4H-SiC in P63mc, B on C's site next to interstitial O, 4H polytype, charge +2, spin 1/2, on the quasi-cubic site of C, about Cs symmetry, nucleus: Si with 4 C at 1.85 to 1.89 Å, 4.46 Å from the atom with the most spin, mean of 2 alike by DD-PBE0 on HSE06 geometries -> Voronoi spin population of the atom 0.010 electrons
elemental silicon (Si), Al_{Si}-S_{Si} associate, charge 0, spin 1/2, about Cs symmetry, nucleus: Si with 4 Si at 2.35 to 2.36 Å, 5.77 Å from the atom with the most spin, mean of 2 alike by r²SCAN on HSE06 geometries -> Voronoi spin population of the atom 0.018 electrons
gallium monoarsenide (GaAs), V_{Ga}-H_{i} associate, charge -1, spin 1/2, about Cs symmetry, nucleus: Ga with 4 As at 2.43 to 2.48 Å, 2.43 Å from the atom with the most spin, mean of 2 alike by DD-PBE0 on HSE06 geometries (remark: probably depends on the cell's size) -> Voronoi spin population of the atom 0.008 electrons
alpha-quartz SiO2 in P3221, C on Si's site, charge -1, spin 1/2, about C1 symmetry, nucleus: Si with 4 O at 1.60 to 1.63 Å, 2.9 Å from the atom with the most spin by HSE06 hybrid DFT (remark: this charge is never the stable one) -> Voronoi spin population of the atom 0.021 electrons, Ns↑ − Ns↓ in the atom's PAW sphere 0.006 electrons, integrated p spin density inside the atomic PAW sphere 0.009 electrons, d-orbital spin population in the atom's PAW sphere 0.004 electrons
monoclinic HfO2 in P21/c, Al on Hf's site next to interstitial H, charge +1, spin 1/2, about C1 symmetry, nucleus: Hf with 7 O at 2.03 to 2.20 Å, 2.2 Å from the atom with the most spin by DD-PBE0 on HSE06 geometries (remark: a lower, rearranged state exists) -> Voronoi spin population of the atom -0.011 electrons
A-lanthanum sesquioxide, H_{i}-H_{i} associate, charge -1, spin 1/2, about C2 symmetry, nucleus: La with 7 O at 2.35 to 2.87 Å and 1 H at 2.66 Å, 4.78 Å from the atom with the most spin, mean of 2 alike by PBEsol on HSE06 geometries (remark: this charge is never the stable one) -> Voronoi spin population of the atom 0.005 electrons
zinc-blende GaP in F-43m, O on P's site, charge 0, spin 1/2, about C3v symmetry, nucleus: P with 4 Ga at 2.36 to 2.38 Å, 8.03 Å from the atom with the most spin, mean of 6 alike by HSE06 hybrid DFT -> Voronoi spin population of the atom 0.002 electrons, integrated p spin density inside the atomic PAW sphere 0.001 electrons
Si2N2O in Cmc21, vacancy of Si, charge -1, spin 1/2, about C1 symmetry, nucleus: Si with 1 O at 1.63 Å and 3 N at 1.71 to 1.74 Å, 1.71 Å from the atom with the most spin, the higher in isotropic coupling's size of 2 such by PBEsol on HSE06 geometries (remark: this charge is never the stable one) -> Voronoi spin population of the atom 0.003 electrons
rutile (titanium(IV) oxide), Al_{Ti}-V_{O} associate, charge 0, spin 1/2, about C1 symmetry, nucleus: Ti with 6 O at 1.91 to 2.01 Å, 3.54 Å from the atom with the most spin by r²SCAN on HSE06 geometries -> Voronoi spin population of the atom 0.034 electrons
zinc-blende Si0.5Ge0.5, V_{Ge} defect, an ordered alloy, charge -3, spin 1/2, about C2v symmetry, nucleus: Si with 3 Ge at 2.47 to 2.56 Å and 1 Si at 2.73 Å, with the most spin, mean of 2 alike by PBEsol on HSE06 geometries (remark: a lower, rearranged state exists; the state is in doubt) -> Voronoi spin population of the atom 0.142 electrons
zinc monoxide (ZnO), Sn_{Zn} defect, charge +1, spin 1/2, about C3v symmetry, nucleus: Sn with 4 O at 2.01 to 2.02 Å, part of the defect and with the most spin by HSE06 hybrid DFT (remark: probably depends on the cell's size) -> Voronoi spin population of the atom 0.174 electrons, Ns↑ − Ns↓ in the atom's PAW sphere 0.179 electrons, integrated p spin density inside the atomic PAW sphere -0.011 electrons, d-orbital spin population in the atom's PAW sphere -0.002 electrons, Nf↑ − Nf↓ in the atom's PAW sphere 0.023 electrons
β-Si3N4 in P63/m, C on Si's site, charge -1, spin 1/2, about C1 symmetry, nucleus: C with 3 N at 1.44 to 1.46 Å, part of the defect and with the most spin by r²SCAN on HSE06 geometries (remark: this charge is never the stable one) -> Voronoi spin population of the atom 0.650 electrons
bixbyite diindium trioxide in Ia-3, F_{O}-N_{O} associate, charge +1, spin 1/2, about C1 symmetry, nucleus: In with 5 O at 2.09 to 2.21 Å and 1 N at 2.54 Å, 2.54 Å from the atom with the most spin by HSE06 hybrid DFT -> Voronoi spin population of the atom 0.015 electrons, Ns↑ − Ns↓ in the atom's PAW sphere -0.007 electrons, integrated p spin density inside the atomic PAW sphere 0.002 electrons, d-orbital spin population in the atom's PAW sphere 0.012 electrons
zircon-type hafnium(IV) silicate, V_{O}-V_{Si} associate, charge -1, spin 1/2, about C1 symmetry, nucleus: Si with 4 O at 1.62 to 1.63 Å, 5.46 Å from the atom with the most spin by DD-PBE0 on HSE06 geometries (remark: this charge is never the stable one) -> Voronoi spin population of the atom 0.000 electrons
gallium mononitride (GaN), F_{N}-V_{Ga} associate, charge +2, spin 3/2, about Cs symmetry, nucleus: F with 3 Ga at 2.09 to 2.14 Å, part of the defect, 3.56 Å from the atom with the most spin by HSE06 hybrid DFT (remark: a state with opposed spins is lower; the ground state is unsure) -> Voronoi spin population of the atom 0.007 electrons, integrated p spin density inside the atomic PAW sphere 0.003 electrons
rutile tin(IV) oxide in P4_2/mnm, Al_{Sn} defect, charge 0, spin 1/2, about C2v symmetry, nucleus: Sn with 6 O at 2.07 to 2.10 Å, 3.67 Å from the atom with the most spin, mean of 2 alike by HSE06 hybrid DFT -> Voronoi spin population of the atom -0.001 electrons, integrated p spin density inside the atomic PAW sphere -0.001 electrons